Simulation summary

With r²SCAN, we obtain for CuIn31O32 (space group I4mm, No. 107) (remark: the magnetic order is undecided) a net spin moment of 0.03 μB/atom. With r²SCAN+rVV10, we obtain for Cs8K8Pb15RhCl48 (space group P-1) an E_form of -1.76 eV/atom. Calculations on the (105) surface of Sc3GeSe2 (space group Immm) with r²SCAN+rVV10 yield an E_vac − E_F of 3.32 eV. Calculations on the Ni5Si(131) surface (space group Cmmm, No. 65) with r²SCAN yield an E_vac − E_F of 5.00 eV. Calculations on the La2ZnO4(100) surface (space group P42/ncm, No. 138) with r²SCAN (remark: may be polar) yield a surface energy of 2.07 J m⁻². Calculations on TiGa15Bi8P8 (space group C2, No. 5) with HSE yield a computed energy gap of 0.75 eV. Calculations on cubic germanium monotelluride (space group Fm-3m, No. 225) with HSE yield a computed smallest valence-to-conduction band separation at the same k-point of 0.42 eV and a computed fundamental gap including spin–orbit effects of 0.28 eV. In the lab, GeTe (R3m) shows an optical gap of 0.8 eV (crystalline, approximate absorption edge, probably Burstein-shifted above the true gap). Calculations on Cd5Se4S (space group I-4, No. 82) with the study of doping limits (r²SCAN, against HSE06's band edges) yield a p-type pinning energy relative to the VBM of -0.10 eV, an n-type pinning energy below the CBM of -0.98 eV and a lower of the two doping limits, each measured into the gap from its band edge of -0.98 eV.